Computed values

- RhAsTe (P21/c), (010) surface, 9.3 Å film: PBEsol γ_surf 1.15 J m-2
- FeIr2Rh, (100) film, about 8 Å thick ({110} on the underlying tetragonal axes): r²SCAN WF 5.03 eV
- HfSe2 (R-3m): r²SCAN+D3(BJ) isotropic shear modulus μ (Hill approximation) 18.63 GPa, E_VRH 47.30 GPa, single-crystal elastic constant C11 125.2 GPa, single-crystal elastic constant C12 25.10 GPa, single-crystal elastic constant C13 8.58 GPa, single-crystal elastic constant C33 34.49 GPa
- MgPt9Al2 (P4/mmm): HSE12s density of electronic states g(E) within roughly 0.4 eV on either side of the Fermi level 0.529 states/eV per atom
- Zr6MnSn2 (P-62m): PET-OMat-S (machine-learned potential) single-crystal elastic constant C44 64.63 GPa, Voigt-Reuss-Hill Poisson ratio ν_VRH 0.292, longitudinal acoustic velocity (polycrystalline average) 4.850 km s⁻¹, transverse elastic wave velocity in the polycrystal 2.629 km s⁻¹, elastic Debye temperature θ_D 313.8 K
- (010) Si3Ge2Sn surface (Cm), 8.0 Å thick hydrogen-passivated film: sX-LDA valence band maximum below the vacuum level 4.87 eV
- (101) Zr2N2O surface (I4/mmm), film 11.3 angstroms in thickness: r²SCAN γ_surf 1.06 J m-2
- stannite Cu2HgGeS4, substitutional calcium on the mercury site, on 1 of 4 sublattice sites: r²SCAN-L (remark: doubtful: it includes the strain energy of another functional's geometry) substitution energy -3.73 eV
- TiIr2Cu (P4/mmm), substitutional zinc on the copper site, on 1 of 8 sublattice sites: BEEF-vdW density of electronic states g(E) within roughly 0.4 eV on either side of the Fermi level 0.747 states/eV per atom
- (10-10) Mg3Y3Pt2Al surface (P-62m), film 6.4 angstroms in thickness: r²SCAN (remark: doubtful) density of electronic states g(E) within roughly 0.2 eV on either side of the Fermi level 0.681 states/eV per atom
- MnIr3 (Pm-3m), (111) surface, 4.4 Å film: PBEsol γ_surf 2.65 J m-2
- SrTeO4 (P2/c): HISS+SOC computed smallest valence-to-conduction band gap at the same k-point 4.865 eV, orientationally averaged effective hole mass (harmonic average) 2.463 m_0
- (100) In2GaPSb2 surface (I-4m2), film 8.7 angstroms in thickness: HSE06 electron affinity 3.79 eV
- Ti7Fe4Co2 (C2/m): SevenNet-0 (machine-learned potential) isotropic shear modulus μ (Hill approximation) 30.72 GPa, E_VRH 85.52 GPa, highest Γ-point phonon frequency of the simulation cell 293.9 cm-1, energy of mixing ΔE_mix (reference states: Ti7Co6 and Ti7Fe6, both in space group R-3m) -9.493 meV per atom, Voigt-Reuss-Hill Poisson ratio ν_VRH 0.392, longitudinal acoustic velocity (polycrystalline average) 5.186 km s⁻¹
- CdAl4Sb4S (R3m): PBEsol+D3 computed largest gap near E_F 0.667 eV, computed energy gap between occupied and unoccupied states 0.667 eV
- InGa2P3 (P2): HSE06 computed largest gap near E_F 2.026 eV, computed energy gap between occupied and unoccupied states 2.026 eV
- NbPdZn2, (110) film, about 8 Å thick (on the ordered crystal's own axes), with W for the outermost Nb: HSE06 computed E_g 0.00 eV
- W5S7Se3 (Cm), sheet, 1 layer: r²SCAN+D3(BJ) (remark: doubtful) electron affinity 3.75 eV
- Ni2GeO4 (I4_1/amd), substitutional platinum on the nickel site, on 1 of 8 sublattice sites: PBEsol substitution energy 3.06 eV
- (11-20) Au2InSn surface (R3m), film 5.9 angstroms in thickness: r²SCAN (remark: doubtful) density of electronic states g(E) within roughly 0.2 eV on either side of the Fermi level 0.376 states/eV per atom
- Cs2TlH3F6 (C2/m): SevenNet-0 (machine-learned potential) volume per atom 23.0 Å3/atom
- Zr3Co4Ge2Si2 (Immm), neutral silicon vacancy, 33-site supercell, all Δμ = 0 relative to the elemental phases: SevenNet-0 (machine-learned potential) energy of formation 3.20 eV
- (100) IrPt3 surface (P4/nmm), film 5.5 angstroms in thickness: PBEsol WF 5.68 eV
- MgPb5Cu4In4 (C2/m): BEEF-vdW computed E_g 0.00 eV